In4MnCaS8 (R3m, rhombohedral), indium-site gallium (Ga_{In}) (4-fold site), 1 in 8 by PBEsol (remark: not the ground state) → density of states within about 0.4 eV of the Fermi level 0.150 states/eV per atom, spin polarisation near the Fermi level 64.05 %, net spin moment of the cell 9.71 μB, largest spin moment on one atom 4.168 μB
dinickel germanide (P6_3/mmc, hexagonal) by vdW-DF-cx → density of states within about 0.4 eV of the Fermi level 0.586 states/eV per atom
La2Au4GaSi3 (P-4m2), neutral Au vacancy (site 3 of 3), 30-atom cell by HISS → density of states within about 0.4 eV of the Fermi level 0.307 states/eV per atom
Rh17AgW6 (C2, monoclinic) by r²SCAN → density of states within about 0.4 eV of the Fermi level 0.680 states/eV per atom